* cadmium sulphide in P3m1, #156: a calculation of effective masses (r2SCAN on HSE06+D3's structure, without spin-orbit coupling) hole mass in the lightest direction 1.29 mₑ, hole mass in the heaviest direction 1.30 mₑ, holes' distance to the next band at their edge 0.00 eV, electrons' least distance to the next band, among the states near their edge 0.88 eV, holes' least distance to the next band, among the states near their edge 0.00 eV [experiment: CdS (P63mc): hole mass 0.8 m_e (300 K)]
* BaNbO2N in Ima2: a calculation of effective masses (r2SCAN on HSE06's structure, without spin-orbit coupling) hole mass in the lightest direction 0.15 mₑ, hole mass in the heaviest direction 3.86 mₑ, holes' distance to the next band at their edge 1.01 eV, electrons' least distance to the next band, among the states near their edge 0.24 eV, holes' least distance to the next band, among the states near their edge 0.92 eV, mean mass of the heavier carrier in r2SCAN 0.36 mₑ
* ZrCuKSe3 in Cmcm, #63: a calculation of effective masses (r2SCAN on HSE06's structure, without spin-orbit coupling) hole mass in the lightest direction 0.21 mₑ, hole mass in the heaviest direction 12.66 mₑ, holes' distance to the next band at their edge 0.31 eV, electrons' least distance to the next band, among the states near their edge 0.00 eV, holes' least distance to the next band, among the states near their edge 0.24 eV, mean mass of the heavier carrier in r2SCAN 0.71 mₑ
* Zn2AsN3 in Cmc21: a calculation of effective masses (r2SCAN on HSE06's structure, without spin-orbit coupling) hole mass in the lightest direction 0.75 mₑ, hole mass in the heaviest direction 1.68 mₑ, holes' distance to the next band at their edge 0.53 eV, least vertical distance from the electrons' band to the next, near its edge, in r2SCAN 2.26 eV, holes' least distance to the next band, among the states near their edge 0.26 eV
* lithium gallium oxide in Pmc21, #26: a calculation of effective masses (r2SCAN on HSE06's structure, without spin-orbit coupling) hole mass in the lightest direction 1.32 mₑ, hole mass in the heaviest direction 8.62 mₑ, holes' distance to the next band at their edge 0.04 eV, electrons' least distance to the next band, among the states near their edge 2.99 eV, holes' least distance to the next band, among the states near their edge 0.02 eV
* anti-K2NiF4-type Ba4As2O: a calculation of effective masses (r2SCAN on HSE06's structure, without spin-orbit coupling) hole mass in the lightest direction 0.34 mₑ, hole mass in the heaviest direction 2.00 mₑ, holes' distance to the next band at their edge 0.00 eV, electrons' least distance to the next band, among the states near their edge 0.50 eV, holes' least distance to the next band, among the states near their edge 0.00 eV, mean mass of the heavier carrier in r2SCAN 0.47 mₑ
* strontium orthoplumbate in Pbam, #55: a calculation of effective masses (r2SCAN on HSE06's structure, without spin-orbit coupling) hole mass in the lightest direction 2.48 mₑ, hole mass in the heaviest direction 6.90 mₑ, holes' distance to the next band at their edge 0.11 eV, least vertical distance from the electrons' band to the next, near its edge, in r2SCAN 1.03 eV, holes' least distance to the next band, among the states near their edge 0.00 eV
* PbCa3S4 in Pmmm, #47: a calculation of effective masses (r2SCAN on HSE06's structure, without spin-orbit coupling) hole mass in the lightest direction 0.188 mₑ, hole mass in the heaviest direction 1.099 mₑ, holes' distance to the next band at their edge 1.43 eV